DFT results

At the HSE06 + spin-orbit coupling level, holes in KSe3 (C2) shows a S at carrier concentration 1e+18 cm⁻³ and T = 900 K of 614 uV/K, a S at carrier concentration 1e+19 cm⁻³ and T = 900 K of 448 uV/K, a S at carrier concentration 1e+20 cm⁻³ and T = 900 K of 258 uV/K and a S at carrier concentration 1e+21 cm⁻³ and T = 900 K of 105 uV/K.
At the HSE06 + spin-orbit coupling level, electrons in Ag3TaTe4 (P-43m) shows a S at carrier concentration 1e+18 cm⁻³ and T = 900 K of -735 uV/K, a S at carrier concentration 1e+19 cm⁻³ and T = 900 K of -537 uV/K, a S at carrier concentration 1e+20 cm⁻³ and T = 900 K of -339 uV/K and a S at carrier concentration 1e+21 cm⁻³ and T = 900 K of -144 uV/K.
According to HSE06 + spin-orbit coupling, holes in orthorhombic LaScS3 (Pnma, No. 62) has a S at carrier concentration 1e+18 cm⁻³ and T = 900 K of 638 uV/K, a S at carrier concentration 1e+19 cm⁻³ and T = 900 K of 441 uV/K, a S at carrier concentration 1e+20 cm⁻³ and T = 900 K of 256 uV/K and a S at carrier concentration 1e+21 cm⁻³ and T = 900 K of 117 uV/K.
According to HSE06 + spin-orbit coupling, holes in monoclinic Sr2GaGeN (P2_1/m, No. 11) has a S at carrier concentration 1e+18 cm⁻³ and T = 900 K of 198 uV/K, a S at carrier concentration 1e+19 cm⁻³ and T = 900 K of 309 uV/K, a S at carrier concentration 1e+20 cm⁻³ and T = 900 K of 193 uV/K and a S at carrier concentration 1e+21 cm⁻³ and T = 900 K of 52 uV/K.
According to r²SCAN + spin-orbit coupling, holes in Nb2O5 (C2) has a S at carrier concentration 1e+18 cm⁻³ and T = 900 K of 727 uV/K, a S at carrier concentration 1e+19 cm⁻³ and T = 900 K of 528 uV/K, a S at carrier concentration 1e+20 cm⁻³ and T = 900 K of 334 uV/K and a S at carrier concentration 1e+21 cm⁻³ and T = 900 K of 164 uV/K.
According to HSE06 + spin-orbit coupling, holes in cubic InGa7Sb8 (F-43m, No. 216) has a S at carrier concentration 1e+18 cm⁻³ and T = 900 K of 63 uV/K, a S at carrier concentration 1e+19 cm⁻³ and T = 900 K of 338 uV/K and a S at carrier concentration 1e+20 cm⁻³ and T = 900 K of 175 uV/K.
According to HSE06 + spin-orbit coupling, electron carriers in rhombohedral YScN2 (R-3m, No. 166) has a S at carrier concentration 1e+18 cm⁻³ and T = 900 K of -557 uV/K, a S at carrier concentration 1e+19 cm⁻³ and T = 900 K of -394 uV/K, a S at carrier concentration 1e+20 cm⁻³ and T = 900 K of -205 uV/K and a S at carrier concentration 1e+21 cm⁻³ and T = 900 K of -67 uV/K.
According to HSE06 + spin-orbit coupling, holes in monoclinic ZrTi2Ni2Pd2As4 (Pm, No. 6) has a S at carrier concentration 1e+18 cm⁻³ and T = 900 K of 1 uV/K, a S at carrier concentration 1e+19 cm⁻³ and T = 900 K of 2 uV/K, a S at carrier concentration 1e+20 cm⁻³ and T = 900 K of 9 uV/K and a S at carrier concentration 1e+21 cm⁻³ and T = 900 K of 43 uV/K.
According to r²SCAN + spin-orbit coupling, holes in monoclinic Na2SnTeO6 (P2_1/c, No. 14) has a S at carrier concentration 1e+18 cm⁻³ and T = 900 K of 865 uV/K, a S at carrier concentration 1e+19 cm⁻³ and T = 900 K of 667 uV/K, a S at carrier concentration 1e+20 cm⁻³ and T = 900 K of 468 uV/K and a S at carrier concentration 1e+21 cm⁻³ and T = 900 K of 270 uV/K.
At the r²SCAN + spin-orbit coupling level, holes in monoclinic Ba5Zn2(BO3)4F2 (C2/c, No. 15) (remark: The holes are so heavy that they may hop rather than move in bands, which the calculation assumes) shows a S at carrier concentration 1e+18 cm⁻³ and T = 900 K of 832 uV/K, a S at carrier concentration 1e+19 cm⁻³ and T = 900 K of 633 uV/K, a S at carrier concentration 1e+20 cm⁻³ and T = 900 K of 435 uV/K and a S at carrier concentration 1e+21 cm⁻³ and T = 900 K of 242 uV/K.
At the r²SCAN + spin-orbit coupling level, electrons in (NH4)2NaInF6 (Fm-3m) shows a S at carrier concentration 1e+18 cm⁻³ and T = 900 K of -562 uV/K, a S at carrier concentration 1e+19 cm⁻³ and T = 900 K of -364 uV/K and a S at carrier concentration 1e+20 cm⁻³ and T = 900 K of -178 uV/K.
According to r²SCAN + spin-orbit coupling, electron carriers in hexagonal SrAgBi (P6_3/mmc, No. 194) (remark: The undoped crystal's own electrons and holes change the coefficient by 10 μV/K or more up to 10²⁰ per cm³ at 300 K, up to 10²⁰ at 600 K and up to 10²⁰ at 900 K, and the second set's often at heavier doping and lower temperature too. Those values hang on the overlap, and on giving electrons and holes the same relaxation time. r2SCAN can close a real gap) has a S at carrier concentration 1e+18 cm⁻³ and T = 900 K of -81 uV/K, a S at carrier concentration 1e+19 cm⁻³ and T = 900 K of -88 uV/K, a S at carrier concentration 1e+20 cm⁻³ and T = 900 K of -134 uV/K and a S at carrier concentration 1e+21 cm⁻³ and T = 900 K of -86 uV/K.
At the r²SCAN + spin-orbit coupling level, holes in triclinic strontium diselenite (P-1, No. 2) (remark: The holes are so heavy that they may hop rather than move in bands, which the calculation assumes) shows a S at carrier concentration 1e+18 cm⁻³ and T = 900 K of 778 uV/K, a S at carrier concentration 1e+19 cm⁻³ and T = 900 K of 579 uV/K, a S at carrier concentration 1e+20 cm⁻³ and T = 900 K of 381 uV/K and a S at carrier concentration 1e+21 cm⁻³ and T = 900 K of 183 uV/K.
At the HSE06 + spin-orbit coupling level, electron carriers in hexagonal BaHgSn (P6_3/mmc, No. 194) shows a S at carrier concentration 1e+18 cm⁻³ and T = 900 K of -33 uV/K, a S at carrier concentration 1e+19 cm⁻³ and T = 900 K of -36 uV/K, a S at carrier concentration 1e+20 cm⁻³ and T = 900 K of -61 uV/K and a S at carrier concentration 1e+21 cm⁻³ and T = 900 K of -104 uV/K.
According to r²SCAN + spin-orbit coupling, holes in rhombohedral Sr6YAl(BO3)6 (R-3, No. 148) (remark: The holes are so heavy that they may hop rather than move in bands, which the calculation assumes) has a S at carrier concentration 1e+18 cm⁻³ and T = 900 K of 869 uV/K, a S at carrier concentration 1e+19 cm⁻³ and T = 900 K of 670 uV/K, a S at carrier concentration 1e+20 cm⁻³ and T = 900 K of 472 uV/K and a S at carrier concentration 1e+21 cm⁻³ and T = 900 K of 273 uV/K.
According to HSE06 + spin-orbit coupling, electron carriers in wurtz-kesterite Ag2ZnSiS4 has a S at carrier concentration 1e+18 cm⁻³ and T = 900 K of -451 uV/K, a S at carrier concentration 1e+19 cm⁻³ and T = 900 K of -258 uV/K and a S at carrier concentration 1e+20 cm⁻³ and T = 900 K of -97 uV/K.
According to HSE06 + spin-orbit coupling, electron carriers in monoclinic AgZnAsS3 (Cc, No. 9) has a S at carrier concentration 1e+18 cm⁻³ and T = 900 K of -746 uV/K, a S at carrier concentration 1e+19 cm⁻³ and T = 900 K of -547 uV/K, a S at carrier concentration 1e+20 cm⁻³ and T = 900 K of -351 uV/K and a S at carrier concentration 1e+21 cm⁻³ and T = 900 K of -166 uV/K.
According to r²SCAN + spin-orbit coupling, electron carriers in kravtsovite (PdAg2S) (remark: The undoped crystal's own electrons and holes change the coefficient by 10 μV/K or more up to 10²¹ per cm³ at 300 K, up to 10²¹ at 600 K and up to 10²¹ at 900 K, and the second set's often at heavier doping and lower temperature too. Those values hang on the overlap, and on giving electrons and holes the same relaxation time. r2SCAN can close a real gap. HSE06 gives these bands no gap) has a S at carrier concentration 1e+18 cm⁻³ and T = 900 K of -7 uV/K, a S at carrier concentration 1e+19 cm⁻³ and T = 900 K of -7 uV/K, a S at carrier concentration 1e+20 cm⁻³ and T = 900 K of -8 uV/K and a S at carrier concentration 1e+21 cm⁻³ and T = 900 K of -23 uV/K.
At the HSE06 + spin-orbit coupling level, holes in rhombohedral CuTaF6 (R-3, No. 148) (remark: The holes are so heavy that they may hop rather than move in bands, which the calculation assumes) shows a S at carrier concentration 1e+18 cm⁻³ and T = 900 K of 904 uV/K, a S at carrier concentration 1e+19 cm⁻³ and T = 900 K of 705 uV/K, a S at carrier concentration 1e+20 cm⁻³ and T = 900 K of 506 uV/K and a S at carrier concentration 1e+21 cm⁻³ and T = 900 K of 306 uV/K.
According to HSE06 + spin-orbit coupling, holes in tetragonal Zr2TiPd4Sb4 (I-42m, No. 121) has a S at carrier concentration 1e+18 cm⁻³ and T = 900 K of 191 uV/K, a S at carrier concentration 1e+19 cm⁻³ and T = 900 K of 464 uV/K, a S at carrier concentration 1e+20 cm⁻³ and T = 900 K of 296 uV/K and a S at carrier concentration 1e+21 cm⁻³ and T = 900 K of 134 uV/K.
At the HSE06 + spin-orbit coupling level, electron carriers in orthorhombic zinc selenate (Cmcm, No. 63) shows a S at carrier concentration 1e+18 cm⁻³ and T = 900 K of -517 uV/K, a S at carrier concentration 1e+19 cm⁻³ and T = 900 K of -321 uV/K and a S at carrier concentration 1e+20 cm⁻³ and T = 900 K of -142 uV/K.
According to HSE06 + spin-orbit coupling, electron carriers in cubic scandium carbonate (I2_13, No. 199) (remark: The electrons are so heavy that they may hop rather than move in bands, which the calculation assumes) has a S at carrier concentration 1e+18 cm⁻³ and T = 900 K of -870 uV/K, a S at carrier concentration 1e+19 cm⁻³ and T = 900 K of -671 uV/K, a S at carrier concentration 1e+20 cm⁻³ and T = 900 K of -473 uV/K and a S at carrier concentration 1e+21 cm⁻³ and T = 900 K of -274 uV/K.
At the HSE06 + spin-orbit coupling level, electron carriers in rhombohedral alite (tricalcium silicate) shows a S at carrier concentration 1e+18 cm⁻³ and T = 900 K of -549 uV/K, a S at carrier concentration 1e+19 cm⁻³ and T = 900 K of -352 uV/K and a S at carrier concentration 1e+20 cm⁻³ and T = 900 K of -168 uV/K.
According to r²SCAN + spin-orbit coupling, electrons in Cu2InGaSe4 (I-4) (remark: The undoped crystal's own electrons and holes change the coefficient by 10 μV/K or more up to 10¹⁸ per cm³ at 600 K and up to 10¹⁹ at 900 K, and the second set's often at heavier doping and lower temperature too. Those values hang on the gap, and on giving electrons and holes the same relaxation time. r2SCAN usually makes a gap too narrow. HSE06 gives these bands a gap of 1.03 eV) has a S at carrier concentration 1e+18 cm⁻³ and T = 900 K of -131 uV/K and a S at carrier concentration 1e+19 cm⁻³ and T = 900 K of -132 uV/K.